First-principles data

HSE06 on r2SCAN geometries gives an O atom (bonded to 3 In; 2.95 Å from the defect) at an O vacancy (charge 0; the missing O was bonded to 3 In; nearest metals In at 1.7 Å, In at 1.9 Å, In at 2.0 Å, In at 3.6 Å and Zn at 3.7 Å) in amorphous InGaZnO_x (In/Ga/Zn molar ratio 3/1/1) (remark: such values missed their lab check; a learned potential made the glass) a ¹⁷O NMR quadrupolar coupling parameter C_Q of 3.71 MHz.

harmonic transition-state theory on optB88-vdW//rev-vdW-DF2 predicts that SiH3Cl(ads) → SiH2Cl(ads) + H(ads) over EtCp-precovered (1.9 per nm²) Co/Si-terminated CoSi(100) (supercell area of 1.56 nm²) (remark: the same calculation in rev-vdW-DF2 missed its lab check on clean surfaces' barriers) has a log10 of the reverse rate constant in s⁻¹ at 300 °C, per site at unit coverages of 9.9 and a common logarithm of the reaction probability per surface collision from the gas phase at 300 °C, layer blocking not included of 0.0.

r2SCAN predicts that AlAs in F-43m (under a constant hydrostatic pressure of 8 GPa, in tension along [111], other stresses relaxed, stress and strain counted from the hydrostatic state) has a true stress σ at a tensile strain of 15% of 21.1 GPa, a true stress σ at a tensile strain of 17.5% of 23.1 GPa, a true stress σ at a tensile strain of 20% of 24.5 GPa, a true stress σ at a tensile strain of 22.5% of 24.7 GPa and a true stress σ at a tensile strain of 25% of 24.2 GPa.

PBE0-D3(BJ) on r2SCAN+rVV10 geometries gives the reaction Si-O + NH3 → Si-NH2 + H-O of one molecule with one Si-O bond in amorphous phase of Zn2SiO4 (site-averaged over 3 representative bonds) (remark: the same calculation in r2SCAN+rVV10 missed its lab check on reaction energies; a learned potential made the glass; the search is unsure in glasses with a metal; at some sites the attacked bond doesn't fully break) a reaction energy ΔE referenced to the isolated molecule and the bare glass, negative if favorable of 1.36 eV.

r2SCAN predicts that the F_Mo–H_i pair (with F off-center) in Mo in Im-3m (108-site supercell, F–H distance 2.33 Å, 2 shared host neighbors, F coordinated by 5 Mo and H by 4 Mo) (remark: not checked against measurements; may include binding to the vacancy beside F; the interaction reaches far, so further shells and periodic images may matter) has a binding energy Eb (positive values indicate an attractive interaction) of 0.290 eV.

r2SCAN molecular dynamics predicts that one impact of a neutral 15 eV Ar atom on isolated graphene monolayer (projectile launched perpendicular to the surface, aimed to miss one top-layer carbon atom by 1.10 Å and another by 1.11 Å, 0 K target, depths taken from the highest host atom, negative above it) (remark: one trajectory, not a mean) has a depth of the incident particle at 86.9 fs of -2.33 Å.

HSE06 gives the vacancy–B complex (VN–BAl) in Al1 N1 (charge +2, spin 1/2, about Cs symmetry, nucleus: Al with 4 N at 1.88 to 1.91 Å, 3.0 Å from the atom with the most spin, mean of 2 alike) (remark: the isotropic part lacks core polarization) an aluminum-27 A-tensor principal value closest to zero of 10.5 MHz, an aluminum-27 A-tensor principal value ranked second by magnitude of 10.6 MHz and a largest-magnitude principal component of A(²⁷Al) of 13.1 MHz.

r2SCAN+rVV10 predicts that the initially clean (100) surface of cubic TaN after 2.6 N per nm² were each replaced by 2 O (0.77 nm² supercell) (remark: a rebuilt layer, which a real surface needn't reach; r2SCAN+rVV10's magnetism here may be an artefact; the starting surface has a lower form) has a broken backbonds per supercell of 17.

r2SCAN gives a free-standing 0.63 nm thick (11-20) film of Pd2Al3 in P-3m1 (3 atomic layers) a relaxed interlayer spacing d_1,2 (layers numbered from the top) of 2.046 Å and a relaxed interlayer spacing d_2,3 (layers numbered from the top) of 2.046 Å.

r2SCAN with semicore states gives an O atom (bonded to 1 In and 2 Ga at 1.84 to 2.14 Å) (the higher in coupling of 2 such) in amorphous In-Ga oxide (In:Ga = 1:5) (defect-free, quenched sample 3) (remark: such values missed their lab check; a learned potential made the glass) a ¹⁷O NMR quadrupolar coupling parameter C_Q of 5.88 MHz.

r2SCAN predicts that an O atom (neighbours Zn at 1.93 Å (which has 4 O), In at 2.03 Å (4 O), Zn at 2.05 Å (5 O), Zn at 2.08 Å (4 O); 2.42 Å from the defect) at an O vacancy (charge +2; the missing O was bonded to 2 In and 2 Zn; nearest metals In at 2.4 Å, In at 2.7 Å, Zn at 2.7 Å, Zn at 2.7 Å and Zn at 2.7 Å) in amorphous indium-zinc oxide (1:1 In:Zn) (remark: not checked against measurements; a learned potential made the glass; without the cell's charged background, about 0.2 eV higher per unit of positive charge; with the core hole its sign may differ) has an O 1s BE shift (initial state only) vs. mean O BE of the defect-free film of 0.65 eV and an initial-state chemical shift of the O 1s XPS binding energy from the same atom's defect-free value of 0.74 eV.

r2SCAN ΔSCF on r2SCAN+rVV10 geometries predicts that a surface O atom (bonded to 3 La, and to Si of the adsorbate; 0.6 Å above the adsorbate-free surface's top heavy atom) beside intact adsorbed SiMe2(NMe2)2 on hexagonal La2O3 with a bare (0001) surface (0.83 nm⁻² coverage) (remark: its lab check passed, but had no case like this; a little less sure, as it converged slowly) has an O 1s BE (vs. E_vac of the adsorbate-free surface, one-point calibration to experiment) of 534.46 eV.

r2SCAN-D4//ωB97X-D3(BJ) gives the gas-phase dissociation BMe2(SiMe3) → BMe(SiMe3) + CH3 (remark: not checked against measurements) a bond dissociation energy D_0 of 3.91 eV.

binary-encounter-Bethe (BEB) theory on G0W0 levels//ωB97X-D3(BJ) predicts that gaseous PCl2(NHtBu) (name: (tert-butylamino)dichlorophosphine) (remark: this method missed its lab check) has a peak value of the total electron ionisation cross-section Q_ion of 24.1 Å².

r2SCAN-D4/SMD//B3LYP-D4 predicts that Ge–Si bond cleavage in Ge(OH)F2-SiH3 (a cluster model of SiGe) by HF2⁻ in aqueous solution (3 added explicit waters, c(etchant) = 1 mol/L, along the associative path) (remark: this method missed its lab check; ωB97M-V's barriers for Ge and SiGe are far above those from measured etch rates) has a Gibbs energy of activation at 25 °C taken as the largest increase from the reactants or any preceding minimum on or off the reaction path of 129.8 kJ mol⁻¹ and a log₁₀(k_TST/s⁻¹) per bond (25 °C, [etchant] = 1 M) of -10.0.

PBEsol (partly with r2SCAN force constants) + T-matrix and Boltzmann transport predicts that a Cu dopant on a Ga site (CuGa) in Ga1 N1 (neutral charge state, spin moment 2 μB, defect density 1×10²⁰ cm⁻³) (remark: the same calculation in r2SCAN missed its lab check; leaves out scattering by the defect's spin or reorientation; rough, as its electronic state depends on the k-points; sensitive to a small gap between the defect's levels) has a mode-averaged phonon-defect scattering rate at 1 THz with only the interatomic force constants (IFCs) perturbed of 2.4 ns⁻¹, a mode-averaged phonon-defect scattering rate at 1.5 THz with only the interatomic force constants (IFCs) perturbed of 21 ns⁻¹, a mode-averaged phonon-defect scattering rate at 2 THz with only the interatomic force constants (IFCs) perturbed of 130 ns⁻¹, a mode-averaged phonon-defect scattering rate at 3 THz with only the interatomic force constants (IFCs) perturbed of 82 ns⁻¹, a mode-averaged phonon-defect scattering rate at 4 THz with only the interatomic force constants (IFCs) perturbed of 73 ns⁻¹ and a mode-averaged phonon-defect scattering rate at 6 THz with only the interatomic force constants (IFCs) perturbed of 42 ns⁻¹.

HSE06 predicts that a Nb dopant on a Si site (NbSi) in beta-Si3N4 (charge 0, spin 1/2, about Cs symmetry, nucleus: Si with 4 N at 1.69 to 1.77 Å, 2.97 Å from the atom with the most spin) (remark: the isotropic part lacks core polarization) has an eigenvalue of A(²⁹Si) closest to zero of -40.9 MHz, a ²⁹Si hyperfine parameter A2 (principal values ordered by magnitude) of -41.5 MHz and a ²⁹Si HF tensor principal value Aii (largest in magnitude) of -45.7 MHz.

r2SCAN on HSE06 geometries predicts that the vacancy–N complex (VAl–NO) in theta-Al2O3 in C2/m (charge -3, spin 1/2, on the Al site with 4 O at a mean 1.77 Å and the O site with 3 Al at a mean 1.83 Å, about Cs symmetry, nucleus: Al with 4 O at 1.75 to 1.78 Å, 4.25 Å from the atom with the most spin) (remark: the isotropic part lacks core polarization) has a ²⁷Al isotropic hyperfine coupling constant of 6.78 MHz and a ²⁷Al anisotropic hyperfine constant b (A∥ = a + 2b) of 0.78 MHz.

r2SCAN gives the C–B complex (CN–BSi) in N2 O1 Si2 in Cmc2_1 (charge 0, atom: Si with 1 O at 1.62 Å, 2 N at 1.71 to 1.72 Å and 1 C at 1.87 Å, 1.9 Å from the defect) a ground-state Bader charge of Si of 3.06 e and a change in Si Bader charge relative to the perfect crystal of -0.07 e.

HSE06 gives an F-decorated O vacancy near the Al2O3 interface on the Ga-terminated GaAs(001) surface (0.1 Å into the amorphous Al2O3 from interface 1, the upper cation-terminated (001) face of GaAs against Al2O3) (remark: one site in one model; this method missed its lab check) an ε(+1/-1) − E_VBM, GaAs of 1.16 eV.

r2SCAN+rVV10 gives Pd4 on S-deficient monolayer MoS2 (freestanding, one S vacancy per 16 top S sites) (lowest-lying isomer found, unreacted with the support) (remark: this method missed its lab check; this method wrongly makes the bulk metal magnetic; the flat form isn't level) a ΔE per atom relative to bulk metal of 1.08 eV.

PBEsol predicts that the Ruddlesden-Popper phase Sr5Hf4O13 (zero-stress Cmc2_1 structure, axes as in the ideal tetragonal RP cell, a ≤ b) (remark: not checked against measurements) has a polar displacement parallel to a averaged over hafnium sites of 0.008 Å, a mean Hf polar displacement along the b axis of 0.008 Å, an average polar displacement of Hf along c of 0.000 Å and a formal-charge ionic polarization of 3.1 μC/cm².

ωB97X-D3(BJ) gives the gas-phase protolysis HfI4 + HN(CH3)2 → Hf(N(CH3)2)I3 + HI an entropy of activation at 298 K and 1 bar (singlet pathway, from separated reactants) of -148.8 J/(mol K) and a change in zero-point energy on going from the free reactants to the singlet transition state of -13.2 kJ mol⁻¹.

LAK on r2SCAN geometries predicts that an In atom (bonded to 5 O; 2.85 Å from the defect) at interstitial H (charge -1; as a hydroxyl; nearest metals Zn at 2.5 Å, Zn at 2.6 Å, Zn at 2.7 Å, Zn at 2.7 Å and Zn at 2.8 Å) in amorphous indium-zinc oxide (1:3 In:Zn) (remark: such values missed their lab check, which had only other elements; a learned potential made the glass; it may ionize in a larger cell; metals trap two of the electrons, and in HSE06 such forms are almost never as stable as charge +1; includes a lasting rearrangement of the glass) has a ¹¹⁵In C_Q of 148 MHz.

DD-PBE0 on HSE06 geometries gives the vacancy–F complex (VHf–FO) in Hf1 O4 Si1 in I4_1/amd (charge 0, spin 1/2, about C1 symmetry, nucleus: Si with 4 O at 1.60 to 1.69 Å, 1.69 Å from the atom with the most spin) (remark: this charge is never the stable one; the isotropic part lacks core polarization) an isotropic ²⁹Si hyperfine parameter A_iso of 33.0 MHz and an anisotropic ²⁹Si hyperfine constant b (A∥ = a + 2b) of -0.98 MHz.

r2SCAN gives Ce-substituted α-Ga2O3 (R-3c, 1.56% Ce on the Ga site, 6.5×10²⁰ cm⁻³) (neutral dopants in a periodic supercell, undoped r2SCAN lattice parameters, without SOC) (remark: not checked against measurements; dopant states pin the Fermi level, so the carrier count is an estimate) a mean energy of the second-lowest minority-spin Ce f level in the conduction band (above the valence band edge) of 6.45 eV, a bottom of the second-lowest minority-spin Ce f level in the conduction band (above the valence band edge) of 6.37 eV, a top of the second-lowest minority-spin Ce f level in the conduction band (above the valence band edge) of 6.53 eV, a filling of the second-lowest minority-spin Ce f level in the conduction band of 0.0 % and a share on Ce of the second-lowest minority-spin Ce f level in the conduction band of 68 %.

HSE06 predicts that interstitial oxygen near the 4H-SiC(1-100)/SiO2 interface (0.1 Å from interface 2 on the a-SiO2 side, q = +2: 1 C + 2 Si neighbours, q = -2: 2 Si neighbours) (remark: one site in one model; its rebonding leaves an atom further out short of a bond; its depth differs with its charge) has a net spin moment of the cell at charge -1 of 1 μ_B, an O–Si bond length, the shortest bond of the O atom, in charge state -1 of 1.583 Å, an IAO charge of the O atom, charge state -1 of -0.94 e and a highest Hirshfeld atomic spin density, on C, q = -1 of 0.55 μ_B.

harmonic transition-state theory on RPBE//rev-vdW-DF2 predicts that SiF2I2* scission to SiF2I* + I* on Si-terminated ZrSi2 (021) (axis convention c < a < b) (remark: the saddle has no imaginary mode on a rigid slab; the saddle is mainly another motion than the bond's breaking) has a log10 of the reverse rate constant in s⁻¹ at 300 °C, per site at unit coverages of -1.8 and a log₁₀ of the surface reaction probability per collision from the gas phase at 300 °C of -8.9.

RPBE//r2SCAN+rVV10 predicts that the reaction AsH2C(CH3)3(g) + CH3* → AsHC(CH3)3* + CH4(g) (exchange with a surface group; the molecule's H atom bonds to the surface group's C atom, and the rest of the molecule stays on the surface) at a surface In atom on otherwise clean 2×2 reconstruction of the InP(111)A face (neighbouring P capped by H, 1.80 nm² simulation cell) (remark: not checked against measurements) has an energy barrier measured from the adsorbed state of 1.04 eV, an ETS − E(separated reactants) of 1.02 eV and a reverse activation barrier measured from the adsorbed final state of 1.74 eV.

ωB97M-V/SMD//B3LYP-D4 gives the wet-etch step in which H3PO4 and H3O⁺ in water jointly break the Si-O bond of the SiO2 cluster model Si(OSiH3)3-OH (extra explicit H2O: 3, etchant: 1 mol/L, preassociated, mechanism: associative) (remark: this method missed its lab check) a G_rel of the reactant complex (RC) at 25 °C, with the infinitely separated reactants set to zero of 32.5 kJ mol⁻¹, a G(TS1) − G(separated reactants) for Si–O bond formation with H transfer at 25 °C of 67.6 kJ mol⁻¹, a ΔG of the adduct intermediate with respect to the separate reactants at 25 °C of 63.2 kJ mol⁻¹ and a Gibbs free energy of the product complex relative to the separated reactants at 25 °C of 18.7 kJ mol⁻¹.

r2SCAN+rVV10//rev-vdW-DF2 gives adsorbed CH3O on the Si/Ti-terminated (0001) surface of Ti5Si3 (supercell area of 1.44 nm²) (remark: not checked against measurements; the surface itself rearranges; run without spin, with rev-vdW-DF2's change with spin added; the program warned about an electronic state) an adlayer formation energy per adsorbate at 9.7 nm⁻², from CH4(g), H2O(g) and H2(g) of -0.03 eV.

LAK on r2SCAN geometries gives an O atom (bonded to 1 In and 2 Zn; 3.73 Å from the defect) at interstitial H (charge -1; as a hydroxyl; nearest metals Zn at 2.4 Å, Zn at 2.5 Å, Ga at 2.5 Å, In at 2.8 Å and Ga at 3.0 Å) in amorphous InGaZnO_x (In/Ga/Zn molar ratio 2/1/3) (remark: such values missed their lab check; a learned potential made the glass; metals trap two of the electrons, and in HSE06 such forms are almost never as stable as charge +1; includes a lasting rearrangement of the glass) a ¹⁷O NMR quadrupolar coupling parameter C_Q of 4.85 MHz.